BeMnSe$_2$ [P$\bar{4}$m2] by DFT-PBEsol (remark: doubtful: the cell and its end members may not have kept one structure) → ΔH$_{mix}$ relative to BeSe (F$\bar{4}$3m) and MnSe (F$\bar{4}$3m) 29.14 meV/atom